Calculated properties

(111) surface of silicon with one F atop every top-layer Si atom, etch step (*Si)2SiF2 + H(g) → (*Si)SiHF2 + *Si• (H• breaking the Si-Si back bond; once the site has reacted with 1 F2), cell area 1.15 nm² | r2SCAN+rVV10 (remark: an adsorbed atom starts beneath the surface) | ZPE correction to the reaction energy (separated reactants → product) 0.21 eV